DFT results

## gas-phase protolysis MoO2Cl2 + HN(CH3)2 → MoO2(N(CH3)2)Cl + HCl
transition-state theory with Eckart tunneling on ωB97M-V//ωB97X-D3(BJ) results
remark: this method missed its lab check on rates
log10 k at 100 °C (high-pressure limit, k in cm³ molecule⁻¹ s⁻¹): -20.3
log10 k at 200 °C (high-pressure limit, k in cm³ molecule⁻¹ s⁻¹): -19.1
log10 k at 300 °C (high-pressure limit, k in cm³ molecule⁻¹ s⁻¹): -18.3
log10 k at 400 °C (high-pressure limit, k in cm³ molecule⁻¹ s⁻¹): -17.6

## the reaction CNC(CH2)NC* → CH2CNC* + CN* on Ru(0001) precovered with 7.9 CH per nm², 1.02 nm² cell
r2SCAN+rVV10//rev-vdW-DF2 results
remark: the same calculation in rev-vdW-DF2 missed its lab check on clean surfaces' barriers; the layer rearranges into a lower form than its reference; the layer has a lower arrangement that the search missed; counts from the reactant's rearranged layer
E<sub>TS</sub> − E<sub>IS</sub>, with the adsorbed reactant as initial state: 1.30 eV
reverse E<sub>a</sub> relative to isolated adsorbed products: 1.15 eV

## HfZrO4 (Pc), interstitial Ti, an ordered alloy, in the lowest form on its migration path
HSE06 results
remark: depends on the cell's size; a rival form or path lies close; not checked against measurements
relaxation volume ΔV<sub>rel</sub> of the +2 charge state, Fermi energy at the valence band edge: 18.1 Å^3
relaxation volume in charge state +2 with the Fermi level at the conduction band minimum: 21.6 Å^3

## free pair of neutral fluorine and cobalt atoms, lowest electronic state found, relative to the separate atoms
scalar-relativistic Hartree-Fock results
remark: not checked against measurements
pair interaction energy at an interatomic distance of 0.125 Å: 11671.4 eV
pair interaction energy at an interatomic distance of 0.15 Å: 8424.5 eV
pair interaction energy at an interatomic distance of 0.2 Å: 4773.5 eV
pair interaction energy at an interatomic distance of 0.25 Å: 2966.1 eV
pair interaction energy at an interatomic distance of 0.3 Å: 1984.3 eV
pair interaction energy at an interatomic distance of 0.35 Å: 1387.7 eV

## bare Si(100), with buckled dimers (p(2×2)), reacted N2O (split into N2 (with no bond to the surface) and O (on Si)), coverage 0.85 per nm²
r2SCAN on r2SCAN+rVV10 geometries results
remark: other products may be lower
vacuum level (VL) shift due to the adsorbate, referenced to the adsorbate-free surface: -0.08 eV

## clean Mo(110) surface, Cl atom (in Cl4W; bonded to W, and to 3 Mo of the surface) of the adsorbed product of the step WCl5 → WCl4* + Cl*, coverage 0.89 per nm²
PBEsol ΔSCF on r2SCAN+rVV10 geometries results
remark: its lab check passed, but had no case like this; the product may have lower forms
binding energy E<sub>b</sub> of the chlorine 2p3/2 level with respect to the Fermi energy after calibration to one experimental line: 199.57 eV

## (30-32) twin boundary in WC-type TaN
PBEsol results
remark: not checked against measurements; a lower structure may exist
GB energy: 2.527 J/m2

## gas-phase reaction Ru(cod)(CO)3 → Ru(cod)(CO)2 + CO, cod: 1,5-cyclooctadiene
PBE0-D3(BJ) results
remark: this method missed its lab check
bond dissociation enthalpy at 298 K: 149.3 kJ mol⁻¹
reaction entropy at 298 K and 1 bar: 152 J/(mol K)

## aqueous C3H7NO2, singlet, protonated at amine N; ligand, in any protonation state: L-alaninate
ωB97M-V/SMD//B3LYP-D4 with 12 explicit outer waters results
average total IAO charge on the outer-sphere water molecules: -0.14 e

## SrCd (Pm-3m), r2SCAN structure
r2SCAN + Boltzmann transport with a constant mean free path results
remark: not checked against measurements
transverse ordinary magnetoresistance Δρ/ρ<sub>0</sub> (three-axis mean, B × mean free path = 100 T·nm): 1.5 %
transverse ordinary magnetoresistance Δρ/ρ<sub>0</sub> (three-axis mean, B × mean free path = 1000 T·nm): 31 %
orbital Δρ/ρ (B ∥ I, three-axis average, Bℓ = 100 T nm): 0.39 %
orbital Δρ/ρ (B ∥ I, three-axis average, Bℓ = 1000 T nm): 7.3 %

## zero-bias MIM junction of FE Hf<sub>0.5</sub>Zr<sub>0.5</sub>O<sub>2</sub>(111) (Pca2_1) with Ru(0001) on both sides, 6 cation planes thick, ordered alloy, at -2% biaxial strain, hcp Ru strained to fit the film, abrupt single-domain model, polarization counted from cubic fluorite
PBEsol on r2SCAN+rVV10 geometries results
remark: the same calculation in r2SCAN+rVV10 missed its lab check; includes any change in the interface's bonding
n-type SBH difference between polarization states (away from minus toward the electrode): -0.20 eV

## gaseous GeH, name: germylidyne radical
CCSD(T)//ωB97X-D3(BJ) results
remark: not checked against measurements
vertical ionization energy: 7.77 eV
first adiabatic ionization energy: 7.77 eV
electron affinity (vertical): 1.14 eV
adiabatic electron affinity: 1.16 eV
VDE of the anion: 1.15 eV

## Mo(NtBu)2(NMe2)2 adsorbed on α-cristobalite SiO2(101) with 2.4 OSiMe3 and 2.4 OH per nm², coverage 0.61 per nm², intact
ωB97M-V//r2SCAN+rVV10 results
remark: not checked against measurements; one of several forms of this termination
adsorbate binding energy E<sub>b</sub> (more negative = stronger binding): -0.98 eV

## the reaction SiFI3* → SiFI2* + I* on Si-terminated tetragonal WSi2(112)
rev-vdW-DF2 results
remark: not checked against measurements; the surface itself rearranges
reaction energy for separately adsorbed reactants and products: -1.69 eV

## gas-phase DI process e⁻ + Hf(OH)<sub>3</sub> → 2e⁻ + Hf(OH)<sub>2</sub>⁺ + OH
B2GP-PLYP-D3(BJ)//ωB97X-D3(BJ) results
remark: not checked against measurements
0 K thermochemical threshold energy: 12.00 eV

## substrate-free GeO<sub>2</sub> film (tetragonal rutile, P42/mnm) with (110) orientation and 4 layers of cations, 2×1 cell, with 2 H2O taken up on each face per 36 Å² cell
r2SCAN+rVV10 results
remark: not checked against measurements
separation of cation layers 1 and 2 (layer 1 outermost, mean of the two faces): 3.115 Å
separation of cation layers 2 and 3 (layer 1 outermost, mean of the two faces): 3.112 Å

## Zr (#194), N interstitial, under 1 bar each of NH3 and H2, if no compound forms
r²SCAN results
remark: this method missed its lab check on heats of solution; beyond the dilute limit, so only a formal value
log10 of the nitrogen solubility (atoms per host atom) at 100 °C: 48.5
log10 of the nitrogen solubility (atoms per host atom) at 400 °C: 27.5
log10 of the nitrogen solubility (atoms per host atom) at 800 °C: 17.9

## IrAl-on-IrAl(110) ALD (thermal, Al/Ir-terminated starting surface, Ir(CH<sub>2</sub>CHCH<sub>2</sub>)(CO)<sub>3</sub> → Al(N(CH<sub>3</sub>)<sub>2</sub>)3 → H<sub>2</sub>), doses: 10 Pa for 2 s then 100 Pa for 10 s then 100 Pa for 10 s, with 5 s purges
a mean-field microkinetic model on r2SCAN+rVV10//rev-vdW-DF2 (worse than guessing on published processes) results
remark: this model missed its lab check; growth from the precursor alone may be false; the model has no sink for the precursor's carbon, so any that stays limits growth; near this end, the cycles swing, perhaps falsely, and their mean is taken
minimum temperature of the ALD window, scanned from 50 to 400 °C: 300 °C

## the reaction SiBr2CH3* → SiBrCH3* + Br* on Si-terminated tetragonal MoSi2(112)
optB88-vdW//rev-vdW-DF2 results
remark: not checked against measurements
reaction energy for separately adsorbed reactants and products: -0.29 eV

## O vacancy in amorphous In–Ga–Zn–O with a cation ratio In:Ga:Zn of 1:1:2, 162-atom sample no. 1
HSE06 + transition-state theory with r2SCAN prefactors results
remark: a learned potential made the glass; not checked against measurements; corrected for the glass's own relaxation
log10 of the defect diffusion coefficient in cm²/s for charge state +2 at 100 °C: -18.3
log10 of the defect diffusion coefficient in cm²/s for charge state +2 at 200 °C: -14.9
log10 of the defect diffusion coefficient in cm²/s for charge state +2 at 300 °C: -12.8
log10 of the defect diffusion coefficient in cm²/s for charge state +2 at 400 °C: -11.3

## free-standing (101) slab of polar orthorhombic (Pca21) ZrO<sub>2</sub> with 8 cation layers, polar axis c, with 2 × (F⁻ added on the positive face and O replaced by F on the negative face) per 37 Å² cell
r2SCAN+rVV10 results
remark: the same calculation in HSE06 missed its lab check; the k-mesh can miss a band edge
bulk-based ionization potential (IP) of the positive polar face: 7.67 eV
bulk-based ionization potential (IP) of the negative polar face: 5.89 eV

## intermediate in the aqueous cleavage of the Ti-N bond of Ti(OOH)(OH)2-NHTi(OH)3 (a cluster model of titanium nitride in peroxide) by F⁻, 3 further explicit waters, etchant at 1 mol/L, a path on which the metal first binds the new group; at this point: with the bond whole and a new group other than water on the metal
ωB97M-V/SMD//B3LYP-D4 results
Ti-N Wiberg bond order (bond to the leaving group): 0.42
IAO partial charge of the central Ti: 1.39 e
leaving-nitrogen IAO charge: -0.97 e
Ti–F Wiberg index for the newly created bond: 0.60

## SiN:H (amorphous, H content 20 at.%, model Si<sub>44</sub>N<sub>62</sub>H<sub>26</sub>), one triplet O2 molecule, at one cell's lowest site, centred 3.02 Å from the nearest atom of the undisturbed glass, closest contact O to H 2.55 Å
r2SCAN on r2SCAN+rVV10 geometries results
remark: not checked against measurements; the glass is a bond-switching model; the search can miss sites where the gas takes an electron or reacts
ΔE<sub>sol</sub> (free gas → dissolved state, negative if exothermic): -0.12 eV

## δ′-Ti<sub>2</sub>N, r2SCAN structure
LAK results
a-axis ρ₀λ figure of merit in the constant-mean-free-path approximation: 15.4 ×10⁻¹⁶ Ω m²
ρ₀λ product along c (constant mean free path approximation): 24.2 ×10⁻¹⁶ Ω m²
resistivity-mean free path product ρλ in the constant-λ approximation (from the orientationally averaged conductivity): 17.5 ×10⁻¹⁶ Ω m²

## hydroxylated monoclinic HfO<sub>2</sub>(-111) with 2.3 terminal and 2.3 bridging OH/nm², reaction O-H* + ZnEt2 → O-ZnEt* + C2H6 (first ligand exchange), 1.31 nm² cell
HSE06-D3(BJ)//r2SCAN+rVV10 results
remark: r2SCAN+rVV10 missed its lab check on barriers; a higher saddle may lie on the way
forward reaction barrier from the adsorbed state: 1.05 eV
TS energy vs. separated reactants: -0.57 eV
backward barrier from the adsorbed products: 1.35 eV
E<sub>a</sub>,overall incl. desorption (largest energy increase from any state to a later one): 1.05 eV

## a vacancy of Pt in free-standing monolayer 1T-PtSe2
r2SCAN+rVV10 with spin–orbit coupling results
remark: an unsure charge correction; such values missed their lab check
double acceptor level (1−/2−) above E<sub>v</sub>: 1.96 eV
double acceptor level (1−/2−) below E<sub>c</sub>: -0.57 eV
defect level ε(-1/-2) with respect to the vacuum level: -3.79 eV

## Rh (#225), substitutional Au on the Rh site at the 1/2⟨110⟩ edge dislocation, Burgers vector 1/2⟨110⟩, line along ⟨112⟩, glide plane (111), one defect per 9.3 Å of line
PBEsol results
nearest-neighbor distance of Au at the dislocation core: 2.64 Å
Löwdin charge on Au at the dislocation core: 0.46 e
lowest-energy site to core center distance: 4.4 Å
percentage excess in Voronoi volume at its preferred site in the pristine core: 7.6 %

## an adlayer of CH on Al/Sc-terminated Al3Sc(111), 1.16 nm² cell
optB88-vdW//rev-vdW-DF2 results
remark: not checked against measurements
E<sub>form</sub> per adsorbate (mean, 0.9 nm⁻², reference states CH<sub>4</sub>(g), H<sub>2</sub>(g)): 1.26 eV
E<sub>form</sub> per adsorbate (mean, 3.4 nm⁻², reference states CH<sub>4</sub>(g), H<sub>2</sub>(g)): 1.06 eV

## adsorbed NF<sub>2</sub> on hydroxylated alpha-Al<sub>2</sub>O<sub>3</sub>(0001), 15.3 bridging OH/nm², coverage 0.73 per nm², intact
ωB97M-V//r2SCAN+rVV10 results
remark: not checked against measurements
adsorbate binding energy E<sub>b</sub> (more negative = stronger binding): -0.22 eV

## gas-phase negative ion formation via e⁻ + OsOF<sub>4</sub> → OsOF<sub>3</sub>⁻ + F
PBE0-D3(BJ)//ωB97X-D3(BJ) results
remark: not checked against measurements
0 K thermochemical threshold energy: 0.36 eV

## Al(N(CH3)2)3* + RuCl2(CO)3* → Al(N(CH3)2)3Cl* + RuCl(CO)3* on the Al-terminated RuAl(100) surface
r2SCAN+rVV10//rev-vdW-DF2 results
remark: this method puts whole depositions too far uphill
reaction energy for separately adsorbed reactants and products: -0.93 eV

## NH<sub>2</sub>/NH-terminated β-Si<sub>3</sub>N<sub>4</sub>(0001) (6.0 and 6.0 nm⁻², respectively), etch step (*N)2(*NH)Si(NH2) + HF(g) + NH3(g) → (*N)2SiF(NH2)···*NH2 + NH3(g) (HF adding across the Si-N back bond (to *NH), with NH3 as the proton's relay), 1.50 nm² cell
r2SCAN+rVV10 results
bond length of the newly formed Si–F bond in the product state: 1.75 Å
bond length of the newly formed N–H bond in the product state: 1.04 Å